Computed values

Compound & System & Functional & Remark & Result \\
\hline
interstitial Cu at the SiO$_2$/Si$_{0.75}$Ge$_{0.25}$(001) interface & sheet concentration of 1.66×10¹⁴ atoms/cm² & r²SCAN & a nearly equal site gives another shift; includes band bending; an idealized interface; this method failed its lab check & dopant-induced potential step at the SiO$_2$/Si$_{0.75}$Ge$_{0.25}$ interface (positive when SiO$_2$ bands rise relative to Si$_{0.75}$Ge$_{0.25}$) -0.37 eV \\
interstitial potassium at a rough SiO$_2$/Si(001) interface & sheet concentration of 0.42×10¹⁴ atoms/cm² & r²SCAN & a nearly equal site gives another shift; includes band bending; an idealized interface; this method failed its lab check & dopant-induced potential step at the SiO$_2$/Si interface (positive when SiO$_2$ bands rise relative to Si) -1.16 eV \\